First-principles data

orthorhombic ScCoIr₂B₂ (space group Cccm), -2% biaxial strain in the (010) plane by DFT (PBEsol) -> lowest ω_opt(Γ) (< 0 if imaginary) -79.29 cm⁻¹
monoclinic CoIr₃Ni (space group Cm) by r2SCAN meta-GGA -> mean interatomic distance between iridium and its 12 nearest neighbouring atoms 2.638 Å, mean interatomic distance between cobalt and its 12 nearest neighbouring atoms 2.631 Å